3C-SiC, Na atom occupying a Si lattice site / DD-RSH-CAM / ZPL position for hole capture by a center of charge -1: 1.84 eV / reorganization energy for hole capture by the q = -1 defect: 0.35 eV / average phonon energy for hole capture in charge state -1: 76 meV / Huang–Rhys factor (lower bound) for hole capture in the -1 charge state: 4.6 / classical barrier height Eb for nonradiative h⁺ capture at q = -1: 1.58 eV / emission peak energy for radiative hole capture in charge state -1: 1.49 eV
AlN, Fe atom occupying an Al lattice site, isotropic average, defect density 1e20 cm-3, +1 charge state, 4 unpaired spins, electron-phonon scattering not included / PBEsol (partly with r2SCAN force constants) + T-matrix and Boltzmann transport (remark: the same calculation in r2SCAN missed its lab check on dopants that give free carriers; the defect's scattering is probably a little low; leaves out scattering by the defect's spin or reorientation; the force constants are rough; sensitive to a small gap between the defect's levels) / suppression of the phonon thermal conductivity at room temperature: 61 % / additional thermal resistivity at room temperature: 4.9 m K/kW
monoclinic HfO2 (P21/c), vacancy–Si complex (Vac(O)–Si(Hf)), charge +1, spin 1/2, on the O site with 3 Hf at a mean 2.08 Å, about C1 symmetry, nucleus: Hf with 6 O at 2.02 to 2.29 Å, 3.8 Å from the atom with the most spin / DD-PBE0 on HSE06 geometries (remark: this charge is never the stable one) / Voronoi spin population of the atom: 0.291 electrons
Mo(NH)F2 on Mo/N-terminated β-Mo2N(001) / optB88-vdW//rev-vdW-DF2 (remark: the same calculation in rev-vdW-DF2 missed its lab check) / formation energy taking Mo(s), HF(g), NH3(g) and H2(g) as the reference states: -3.07 eV
one Ti atom on free-standing pristine monolayer 1H-MoTe2 / HSE06+rVV10 on r2SCAN+rVV10 geometries (remark: the same calculation in r2SCAN+rVV10 missed its lab check) / Eb at the lowest-energy site, relative to the free atom (positive = bound): 4.58 eV / ETS (through-sheet penetration, free atom = 0): -0.97 eV
bare TiN(100), WF6 adsorbed on a full inhibitor layer of aniline (bound by aniline → C6H6N* + ½ H2; 4.5 per nm²), less one molecule per cell,, 1.78 nm² cell / rev-vdW-DF2//r2SCAN+rVV10 (remark: not checked against measurements; it binds more strongly between the inhibitors; the adsorbed precursor is ionized, so this holds only at about one per cell) / molecular E_ads, negative for exothermic adsorption: -0.61 eV
amorphous multicomponent oxide with In, Ga and Zn cations in a mole ratio of 10:1:1, O atom (neighbours Zn at 2.01 Å (which has 5 O), In at 2.12 Å (5 O), In at 2.19 Å (6 O), In at 2.24 Å (6 O); 2.55 Å from the defect) at an O vacancy holding one H (charge +1; as H on metal; the missing O was bonded to 4 In; nearest metals In at 2.0 Å, In at 2.3 Å, In at 2.6 Å, In at 2.7 Å and Ga at 3.4 Å) / LAK on r2SCAN geometries (remark: such values missed their lab check; a learned potential made the glass) / oxygen-17 quadrupolar coupling C_Q: -1.21 MHz / ηQ: 0.41
SiO2 film on the Si(110) substrate, Si atom (bonded to 1 H at 1.52 Å, 1 O at 1.72 Å and 3 Si at 2.35 to 2.43 Å; bonded to the added H; 0.5 Å into the Si from the interface) at interstitial H (charge -1; 0.1 Å into the Si from the interface) in a stack / HSE06 hybrid DFT (remark: one small model of the interface) / IAO atomic charge of silicon in the electronic ground state: 0.48 e
single Bi atom on freestanding graphene with an alternating N/O-substituted divacancy of 4 rim atoms, activated state for permeation through the membrane / r2SCAN+rVV10 (remark: the highest hop lies on one face, not in the crossing) / perpendicular distance from the mid-plane of the sheet: 1.16 Å / Bader charge on the Bi atom: 1.48 e / minimum Bi–O separation: 2.12 Å / minimum Bi–N separation: 2.31 Å / sheet deformation energy: 4.02 eV
amorphous SiO2 with 4.1 OH per nm², reaction O-[C5H13O2Si]* + Ru(EtCp)(dmpd) → O-Ru(EtCp)* + [C5H13O2Si]dmpd (Ru(EtCp)(dmpd) = (2,4-dimethylpentadienyl)(ethylcyclopentadienyl)ruthenium) at a full inhibitor layer of trimethoxy(propyl)silane (bound by Si(nPr)(OMe)3 + H* → SiC5H13O2* + CH4O; 2.8 per nm²), 1.45 nm² cell, gas at 10 Pa / transition-state theory on r2SCAN+rVV10 (remark: not checked against measurements; a structure isn't fully relaxed; from a constrained structure, not a true saddle; one patch of a glass that a learned potential made; the slab has a lower form; with estimated vibrations) / log10 of the frequency factor for reaction of the adsorbed molecule in s⁻¹ at 250 °C: 13.4 / log10(k/s⁻¹) from the adsorbed state at 250 °C: -39.2
the reaction RuH(PF2)* → Ru(PF2)* + H* on Ru(0001) / harmonic transition-state theory on optB88-vdW//rev-vdW-DF2 (remark: the same calculation in rev-vdW-DF2 missed its lab check on barriers) / log10(kf/s⁻¹) at 200 °C: 11.6 / log10(kf/s⁻¹) at 300 °C: 11.9 / log10(kf/s⁻¹) at 400 °C: 12.1 / common logarithm of the rate constant of the back reaction in s⁻¹ per site, at 300 °C and unit coverages: 12.4
bare (111) face of copper, reaction HfCpCl3 → HfCl3* + C5H5* (HfCpCl3 = trichloro(cyclopentadienyl)hafnium) at a full inhibitor layer of aniline (bound by aniline → C6H6N* + ½ H2; 5.4 per nm²), less one molecule per cell,, 1.48 nm² slab cell, gas phase at 10 Pa / transition-state theory on r2SCAN+rVV10 (remark: not checked against measurements; the top may be a constrained point on the way into the layer; with estimated vibrations) / log10 of the frequency factor for reaction of the adsorbed molecule in s⁻¹ at 250 °C: 12.7 / log10(k/s⁻¹) from the adsorbed state at 250 °C: -10.1
volume diffusion of C in fcc Ag / r2SCAN meta-GGA (remark: this method missed its lab check) / migration barrier of the interstitial C: 0.85 eV
the gas-phase reaction [GaH]2 → 2 GaH / a collision-limit estimate on r2SCAN-D4//PBE0-D3(BJ) (remark: not checked against measurements) / log10 of an upper bound on the high-pressure rate constant in s⁻¹ at 200 °C: 0.7 / log10 of an upper bound on the high-pressure rate constant in s⁻¹ at 300 °C: 3.3 / log10 of an upper bound on the high-pressure rate constant in s⁻¹ at 400 °C: 5.1
gas-phase electron-impact dissociative ionization e + HfCl2(NH3) → HfCl(NH3)⁺ + Cl + 2e / ωB97M-V//ωB97X-D3(BJ) (remark: not checked against measurements; spin-contaminated) / 0 K thermochemical threshold energy: 10.76 eV
an NbOI2-type monolayer of NbOI2, at +2% biaxial strain, relaxed from a polar start / DFT (PBEsol) (remark: the same calculation in r2SCAN+rVV10 missed its lab check) / polar displacement of the metals along the metal-oxygen chain axis: 0.144 Å